DFT results

An O atom (neighbours Ga at 1.82 Å (which has 4 O), In at 2.13 Å (6 O), In at 2.31 Å (5 O); 2.36 Å from the defect) at an O vacancy (charge 0; the missing O was bonded to 2 Ga and 1 Zn; nearest metals Ga at 1.4 Å, Ga at 1.5 Å, Zn at 2.1 Å, Ga at 2.8 Å and Ga at 3.7 Å) in a-InGaZnO (In:Ga:Zn = 2:1:1) was studied in r2SCAN with a full core hole (remark: such values missed their lab check; a learned potential made the glass), where its shift of the onset of the O K-edge absorption (relative to the same atom without the defect) equals -0.10 eV and its shift of the centroid of the O K-edge absorption (relative to the same atom without the defect) equals -0.17 eV.

An O atom (neighbours In at 2.01 Å (which has 4 O), In at 2.14 Å (5 O), In at 2.24 Å (6 O); 2.52 Å from the defect) at an O vacancy (charge 0; the missing O was bonded to 2 In and 1 Ga; nearest metals In at 1.6 Å, Ga at 1.7 Å, In at 2.2 Å, In at 3.1 Å and Zn at 3.5 Å) in a-InGaZnO (In:Ga:Zn = 3:1:1) was studied in r2SCAN ΔSCF (remark: not checked against measurements; a learned potential made the glass), where its core-level O 1s binding-energy shift (relative to its element's mean in the defect-free film) equals 0.01 eV.